Computed values

Crystal	Symmetry	System	experiment	Functional	Remark	Result
Ta2MoO6	C2/m	-	-	r²SCAN+U	-	E_form -2.72 eV/atom
Ti3O4	I4/mmm	-	-	r²SCAN, harmonic	-	lowest zone-centre optical mode frequency calculated with r2SCAN (negative if imaginary) 106 cm^-1; highest q = 0 phonon frequency from the analytic part of the r2SCAN dynamical matrix 531 cm^-1; r2SCAN minimum phonon frequency ω_min over cell-doubling modes (< 0 if imaginary) 94 cm^-1; largest imaginary phonon frequency (r2SCAN, given as negative, 0 if none) 0 cm^-1; highest frequency in the r²SCAN phonon dispersion 570 cm^-1; r²SCAN mean phonon frequency 370 cm^-1
KIr2Si2	I4/mmm	-	-	r²SCAN	-	magnetic moment per atom 0.00 μB/atom
GaVI3	Cmcm	(010) slab, against: Si	-	band alignment (HSE06, as a correction to r²SCAN+rVV10)	-	HSE06 electron injection barrier from silicon at the most stable face 1.79 eV; energy barrier for hole transfer from silicon at the most stable face with the HSE06 hybrid functional -0.10 eV; min(CBO, VBO) vs. Si (HSE06) -0.10 eV
Zn2Be8Se7S3	P1	(001) slab	-	r²SCAN+rVV10	-	surface energy 0.64 J/m²
Hf2AlN MAX phase	P6_3/mmc	-	-	r²SCAN	-	magnetic moment per atom 0.00 μB/atom
Nb2MoO8	Cm	(13-1) slab	-	r²SCAN	perhaps lowered by a distortion	surface energy 0.85 J/m²
PbMg8Si7F48	R-3	temperature: 1200	-	PET-MAD corrected by r²SCAN, by classical dynamics at 300 K	-	linear thermal expansion coefficient at 300 K from molecular dynamics with a DFT-corrected potential 31.2 ppm/°C
Ca2MgFe(CO3)4	P-1	-	-	r²SCAN+U	-	compression modulus 100 GPa
La3SmSi4O5N6	P2_13	-	-	HSE	4f levels left out	calculated electronic band gap 4.85 eV
Li4CaMg2Ge2N6	P-1	-	-	r²SCAN	-	ρ_calc 3.43 g cm⁻³; signed distance to the hull of all other phases (positive above) 40 meV/atom; energy of cohesion 3.93 eV/atom
CF	P6_3mc	-	CF (fluorographene): optical gap = 3.1 eV (fluorinated graphene paper, approximate, optical transmission)	HSE	-	calculated electronic band gap 4.68 eV
LiPa3O8	I4/mmm	-	-	B3LYP	-	calculated electronic band gap 4.45 eV
B2O3	Pc	-	B2O3 (phase not stated): formation enthalpy = -1272.8 kJ/mol (298 K, crystalline)	r²SCAN	-	E_form -2.51 eV/atom
LiCdAl3As4	P-43m	-	-	r²SCAN	-	magnetic moment per atom 0.00 μB/atom
AuHf15Ti7NbO48	Cmm2	-	-	r²SCAN	-	mean atomic volume 11.9 A^3/atom